Calculated properties

r2SCAN ΔSCF on r2SCAN+rVV10 geometries predicts that a Si atom (in C3H9Si; bonded to 3 C, and to O of the surface) of reacted SiMe3Cl (split into C3H9Si (on O) and Cl (on Al)) on bare (1-102) surface of α-Al₂O₃ (surface coverage 0.82 nm⁻²) (remark: its lab check passed, but had no case like this; other products may be lower) has a core-level Si 2p3/2 binding energy (from the vacuum level of the adsorbate-free surface, calibrated to one measured line) of 106.45 eV.
rev-vdW-DF2 predicts that CH₂CHCHC* → CHCHCHC* + H* on Al/Cu-terminated θ-CuAl₂(101) has a C-H distance in the transition state (breaking bond) of 1.69 Å, a magnitude of the transition state's imaginary frequency (rigid slab) of 982 cm-1, a net Bader charge on the adsorbate in the transition state of -3.06 e and a zero-point correction to the forward barrier of -0.17 eV.
HSE06-D3(BJ)//r2SCAN+rVV10 predicts that the reaction PHC(CH3)3* → PH* + H* + CH2C(CH3)2(g) (β-hydride elimination; the group's β H atom goes to a surface P atom that is bonded to its site) at two bonded surface atoms (Ga-PHC(CH3)3 and P-H) on otherwise clean GaP(110) (1.25 nm² cell) (remark: not checked against measurements) has a reaction energy (to the separated products) of 1.77 eV, a reaction energy (to the adsorbed products, before desorption) of 1.21 eV and a desorption energy of the gaseous product of 0.56 eV.
r2SCAN+rVV10 gives the polar Pca2₁ phase of ZrO₂ with 3.12 cat.% Zn and compensating vacancies on 1.56% of O sites ((001) film with εxx = εyy = 0% in the film plane, one Zr₃₁ZnO₆₃ SQS supercell, homogeneous reversal, former spacer layers carrying the polarization afterwards and former polar layers acting as spacers) a mean travel of the anions relative to the cations of 0.544 Å and an effective charge of an anion over its travel of -1.97 e.
rev-vdW-DF2 predicts that NH₃* dissociation to NH₂* + H* on NH/Ir(211) with 9.1 NH species/nm² (lateral cell area: 1.09 nm²) has a N-H distance in the transition state (breaking bond) of 1.75 Å, a magnitude of the transition state's imaginary frequency (rigid slab) of 329 cm-1, a net Bader charge on the adsorbate in the transition state of -0.13 e and a zero-point correction to the forward barrier of -0.20 eV.
HISS gives a threefold-coordinated Si atom with one dangling bond and three Si neighbours, near the interface between Al₂O₃ and Si(001) (0.5 Å into the Si from interface 2, the lower (001) face of Si against Al2O3, total charge 0, reaction: among the atoms of Si-Cl + H2O, a step that breaks Si-Cl, Al-O and O-H and forms Si-O, Al-Cl and O-H) (remark: one path at one site in one model; a more direct path may be much lower; more than one step, with one saddle converged; the products have a lower arrangement; not checked against measurements) a reverse barrier of 1.15 eV.
DFT-HSE06 predicts that a near-interface V_Ga at HfO₂/GaN(0001) (GaN (000-1) N-face against HfO₂, interface 2, 1.6 Å into GaN, site bonded to 4 N) (remark: one site in one model) has a net spin moment (charge state -3) of 0.00 μB and a shortest distance across the vacancy, N-N (charge state -3) of 3.11 Å.
RPBE at r2SCAN's lattice gives a vacancy of As next to interstitial H in CuAu-I ordered InGaAs2 (P-4m2) (In and Ga in alternate (001) planes (the real alloy is mostly random), charge +2, C2v symmetry, local vibrational mode: the 2nd highest of 3, a bend or wag of H across its bonds to In and In) (remark: the structure may be metastable in r2SCAN) a harmonic wavenumber (64-site cell, one k-point) of 682 cm-1.
DD-PBE0 on HSE06 geometries gives Mg on Si's site next to interstitial F in 4H-SiC (P63mc) (4H polytype, charge +1, spin 1, on the quasi-cubic site of Si, about Cs symmetry, nucleus: C with 3 Si at 1.85 to 1.87 Å and 1 Mg at 2.12 Å, with the most spin, mean of 2 alike) an isotropic ¹³C hyperfine coupling a of 21.4 MHz, an axial ¹³C hyperfine coupling b (A∥ = a + 2b) of 24.6 MHz and a net spin on the atom (in its Voronoi cell) of 0.513 electrons.
r2SCAN+rVV10//rev-vdW-DF2 predicts that the breakup of Al(acac)* into adsorbed Al and adsorbed acac on Al/Ru-terminated RuAl(110) (acac: acetylacetonate) (remark: this method puts whole depositions too far uphill; the slab's lower magnetic state isn't used) has a reaction energy (each species adsorbed separately) of 0.45 eV.
r2SCAN+rVV10//rev-vdW-DF2 predicts that the reaction SiH3Cl* → SiH2Cl* + H* on Si-terminated MnP-type RhSi(011) (axes b < a < c) precovered with 4.4 CH2CHCH2 per nm² (1.58 nm² cell) (remark: the same calculation in rev-vdW-DF2 missed its lab check on clean surfaces' barriers; the layer rearranges into a higher form than its reference, and a lower one may exist; DFT didn't follow the whole path) has a reverse activation barrier from the separately adsorbed products of 1.67 eV and an energy of the transition state relative to the gas-phase reactant of 0.43 eV.
PBEsol ΔSCF on r2SCAN+rVV10 geometries gives a surface O atom (bonded to 3 La, and to Si of the adsorbate; 0.5 Å above the adsorbate-free surface's top heavy atom) beside reacted SiHMe3 (split into C3H9Si (on O) and H (on La)) on hexagonal La₂O₃ with a bare (0001) surface (surface coverage 0.83 nm⁻²) (remark: its lab check passed, but had no case like this; other products may be lower; a little less sure, as it converged slowly) a core-level O 1s binding energy (from the vacuum level of the adsorbate-free surface, calibrated to one measured line) of 535.20 eV.
TASK predicts that a nitrogen dangling bond with three Ga neighbours plus an added F atom, near the interface of SiO₂ grown on the polar faces of GaN (1.1 Å from the SiO₂/N-face GaN(000-1) interface (interface 2), on the GaN side) (remark: one site in one model; one charge is only metastable; a lower structure may be missing; the carrier is trapped on other atoms nearby; the same calculation in HSE06 missed its lab check) has a transition level above valence band of GaN (+2/+1) of -1.16 eV.
DD-PBE0 on HSE06 geometries predicts that substitutional Os on the Ge site (Os(Ge)) in tetragonal GeO₂ (charge +1, spin 3/2, about D2h symmetry, nucleus: Ge with 6 O at 1.85 to 1.90 Å, 3.47 Å from the atom with the most spin, mean of 4 alike) (remark: the ground state is unsure) has a quadrupole coupling eQVzz/h of ⁷³Ge of 15.6 MHz and a net spin on the atom (in its Voronoi cell) of 0.003 electrons.
r2SCAN+rVV10 gives one H2O molecule on free-standing graphene with a four-atom hole (one C and its three neighbours) (remark: r2SCAN+rVV10 missed its lab check on the few such cases measured; assumes that the spin changes freely) a barrier to pass through the sheet from its physisorption well of 2.97 eV.
PBEsol on HSE06 geometries gives a substitutional Cr dopant (Cr(Ge)) in Ge (at the measured lattice, charge -1, spin 3/2, about C3v symmetry, nucleus: Cr with 4 Ge at 2.45 to 2.46 Å, part of the defect and with the most spin) (remark: not checked against measurements; may be spin-contaminated; sensitive to the k-mesh; rough, as it's sensitive to the k-mesh) a quadrupole coupling eQVzz/h of ⁵³Cr of 19.5 MHz.
rev-vdW-DF2 gives a supported Ni_6 cluster on 1L PtSe₂ (1T polytype) (putative global minimum, unreacted with the surface) (remark: the same calculation in r2SCAN+rVV10 missed its lab check; a larger cell may hold a lower, longer shape; rests on an intact structure that is metastable against reacting with the surface) a binding energy per atom against isolated adatoms (positive if bound) of 0.41 eV, an energy to detach one atom as an isolated adatom of 0.81 eV, an energy per atom relative to the bulk metal of 1.52 eV, an energy to split into adsorbed clusters of 4 and 2 atoms of 1.38 eV and an energy to split into adsorbed clusters of 3 and 3 atoms of 1.16 eV.
HSE06 on r2SCAN geometries predicts that an H atom (neighbours In at 1.85 Å (which has 5 O), In at 1.97 Å (4 O); nearest O at 2.83 and 2.89 Å) at an O vacancy holding one H (charge -1; as H on metal; the missing O was bonded to 3 In and 1 Ga; nearest metals In at 2.1 Å, In at 2.2 Å, Ga at 2.5 Å, In at 2.7 Å and In at 3.6 Å) in In-Ga-O in the amorphous phase (In:Ga at. ratio 3:1) (remark: such values missed their lab check, which had only other elements; a learned potential made the glass; it may ionize in a larger cell; metals trap two of the electrons, and in HSE06 such forms are almost never as stable as charge +1) has a quadrupole coupling C_Q of ²H of 0.066 MHz and a field-gradient asymmetry η of 0.13.
DFT-r2SCAN predicts that V_O + 2 F near the a-HfO₂/a-InGaZnO₄ interface (2.0 Å into the a-InGaZnO₄ from interface 2) (remark: one site in one model; a metastable level in HSE06; the glass itself may hold the carrier; the same calculation in HSE06 missed its lab check) has a transition level above valence band of amorphous InGaZnO4 (+1/0) of 0.82 eV.
PBEsol on r2SCAN+rVV10 geometries gives perovskite BaZrO₃:Nb,N (1 Nb_Zr + 1 N_O per 8 f.u.) (most favorable arrangement found, cell and ions relaxed, space group P4, referred to pseudo-cubic axes a ≤ b ≤ c) (remark: not checked against measurements) a mean Born effective charge of Ba along a of 2.76 e, a mean Born effective charge of Ba along b of 2.76 e, a mean Born effective charge of Ba along c of 2.73 e, a mean Born effective charge of Zr along a of 6.21 e, a mean Born effective charge of Zr along b of 6.21 e and a mean Born effective charge of Zr along c of 6.20 e.
DFT-r2SCAN predicts that Pt on Nb's site at the top of the slip by 1/2[1-11] on (110) in Nb (Im-3m) (remark: not checked against measurements) has a segregation energy (on the site nearest the fault plane, negative if bound) of 0.276 eV, a segregation energy (on the lowest site near the fault, negative if bound) of 0.049 eV and a change in the fault energy per 1% of sites (estimated for a dilute random solution) of 21.8 mJ/m².
r2SCAN on HSE06 geometries predicts that the N–Ga complex (N(O)–Ga(Zr)) in monoclinic ZrO₂ (No. 14) (charge +1, spin 1/2, on the O site with 3 Zr at a mean 2.09 Å, about C1 symmetry, nucleus: O with 1 N at 1.38 Å and 3 Zr at 2.18 to 2.38 Å, 1.38 Å from the atom with the most spin) (remark: this charge is never the stable one) has a quadrupole coupling eQVzz/h of ¹⁷O of -10.9 MHz and a net spin on the atom (in its Voronoi cell) of 0.146 electrons.
transition-state theory with Eckart tunneling on PW6B95-D3(BJ)//ωB97X-D3(BJ) predicts that the gas-phase protolysis SiF4 + HN(CH3)2 → SiF3N(CH3)2 + HF (remark: the same calculation in ωB97M-V missed its lab check on rates) has a log10 of the rate constant in cm³ molecule⁻¹ s⁻¹ (100 °C, high-pressure limit) of -26.8, a log10 of the rate constant in cm³ molecule⁻¹ s⁻¹ (200 °C, high-pressure limit) of -24.1, a log10 of the rate constant in cm³ molecule⁻¹ s⁻¹ (300 °C, high-pressure limit) of -22.3 and a log10 of the rate constant in cm³ molecule⁻¹ s⁻¹ (400 °C, high-pressure limit) of -21.0.
PBEsol on rescaled r2SCAN geometries gives an additional Ar atom in a-TiSi (averaged over structural models, ZPE neglected) (remark: not checked against measurements; a site's energy may be too low, if the glass itself settled; a most stable site has a host atom moved to another place, and a lower one may have been missed; the chain of hops may not join up in DFT; for H in metallic glasses such barriers are mostly above the measured ones; a learned potential made the glass) an activation energy of diffusion of 2.65 eV.
TASK gives an O vacancy near the interface of Hf0.5Zr0.5O2/SiO2 on Si(001) (2.7 Å into the amorphous Hf0.5Zr0.5O2 from interface 2, the first interface of SiO2 with Hf0.5Zr0.5O2, at a site bonded to 1 Hf + 2 Zr) (remark: one site in one model; one charge is only metastable; includes a wider rearrangement of the stack; not converged with the cell's size; a lower structure may be missing; the same calculation in HSE06 missed its lab check) a transition level above valence band of Si (+2/+1) of 1.29 eV and a transition level above valence band of Si (+2/0) of 1.01 eV.
DD-RSH-CAM gives interstitial C (Cᵢ) in inverse spinel Zn₂SnO₄ (No. 91) (remark: a further charge may be stable; a lower state may be missing; this method missed its lab check) a highest stable charge of 4 e and a lowest stable charge of 0.00 e.
r2SCAN with half a core hole predicts that an O atom (neighbours Ga at 1.84 Å (which has 5 O), Zn at 1.99 Å (5 O), Zn at 2.06 Å (5 O), In at 2.11 Å (5 O)) in amorphous In-Ga-Zn oxide (In:Ga:Zn = 5:1:6) (defect-free, quenched sample 5, 1 eV broadening, energy scale calibrated to ZnO's measured peak) (remark: not checked against measurements; a learned potential made the glass) has a peak cross-section of the O K-edge absorption (1st of 3 peaks) of 1.20 Mb, a peak cross-section of the O K-edge absorption (2nd of 3 peaks) of 0.72 Mb and a peak cross-section of the O K-edge absorption (3rd of 3 peaks) of 0.80 Mb.
HSE06 (partly with r2SCAN force constants) + T-matrix and Boltzmann transport predicts that substitutional W on the In site (W(In)) in ZnInGaO₄ (No. 160) (ordered structure, charge state +2, 1 unpaired electron, free-carrier scattering neglected, defect concentration 1 × 10²⁰ cm⁻³, 300 K, RTA) (remark: the same calculation in r2SCAN missed its lab check on dopants that give free carriers; the defect's scattering is probably a little low; leaves out scattering by the defect's spin or reorientation; the change in the bonds probably reaches beyond the atoms calculated; the real, disordered material conducts heat much less well) has a phonon frequency (below which 50% of the heat is carried) of 1.4 THz and a phonon mean free path (below which 50% of the heat is carried) of 220 nm.
DFT-r2SCAN predicts that interstitial O (Oᵢ) in RuTi (No. 221) (lowest-energy site, O coordinated by 2 Ru and 4 Ti) has a Bader charge of O of -1.28 e and a Bader volume of O of 8.2 Å³.
transition-state theory with Eckart tunneling on CCSD(T)//ωB97X-D3(BJ) gives the gas-phase proton-transfer reaction MoOCl₄ + CH₃SH → MoO(CH₃S)Cl₃ + HCl (remark: the same calculation in ωB97M-V missed its lab check on rates; its basis overbinds saddles with such heavy atoms, so the barrier is probably too low) a log10 of the rate constant in cm³ molecule⁻¹ s⁻¹ (100 °C, high-pressure limit) of -16.3, a log10 of the rate constant in cm³ molecule⁻¹ s⁻¹ (200 °C, high-pressure limit) of -15.9, a log10 of the rate constant in cm³ molecule⁻¹ s⁻¹ (300 °C, high-pressure limit) of -15.6 and a log10 of the rate constant in cm³ molecule⁻¹ s⁻¹ (400 °C, high-pressure limit) of -15.4.
RPBE gives interstitial N (Nᵢ) in Pt₂Al₃ (No. 164) (with one platinum atom dislodged from its original site) (remark: not checked against measurements; a lower pair with a displaced host atom isn't counted) a formation energy relative to that of N's most stable site (extreme Pt-rich limit, where a native defect costs no energy) of 0.00 eV, a formation energy relative to that of N's most stable site (extreme Al-rich limit, where a native defect costs no energy) of 1.80 eV and a formation energy relative to that of N's most stable site (chemical potentials midway between their two extremes) of 0.63 eV.
HSE06 ΔSCF on r2SCAN geometries predicts that a Zn atom (neighbours O at 1.99, 2.02 and 2.06 Å; H at 1.61 Å; nearest metal Zn at 2.69 Å; 1.61 Å from the defect) at an O vacancy holding one H (charge -1; as H on metal; the missing O was bonded to 2 In and 2 Zn; nearest metals In at 1.4 Å, In at 2.3 Å, Zn at 2.4 Å, Zn at 3.1 Å and Zn at 3.1 Å) in amorphous In-Ga-Zn oxide (In:Ga:Zn = 2:1:3) (remark: not checked against measurements; a learned potential made the glass; it may ionize in a larger cell; metals trap two of the electrons, and in HSE06 such forms are almost never as stable as charge +1; without the cell's charged background, about 0.2 eV higher per unit of positive charge) has a core-level Zn 2p binding-energy shift (relative to its element's mean in the defect-free film) of 0.28 eV.